Simulation summary

compound & system & method & remark & initial-state O 1s core-level binding energy shift relative to the O average in the defect-free film [eV] & initial-state chemical shift of the O 1s XPS binding energy from the same atom's defect-free value [eV] \\
\hline
amorphous InGaZnO4 of low density (5.24 g/cm³) & O atom (bonded to 2 In and 2 Zn; 2.44 Å from the defect) at interstitial H (charge -1; as H on metal; nearest metals Zn at 1.8 Å, In at 1.9 Å, Zn at 2.7 Å, Ga at 2.7 Å and In at 2.8 Å) & r²SCAN & not checked against measurements; a learned potential made the glass; usually not the lowest form at this charge; includes a lasting rearrangement of the glass; without the cell's charged background, about 0.2 eV higher per unit of positive charge; with the core hole its sign may differ & 0.07 & -0.26 \\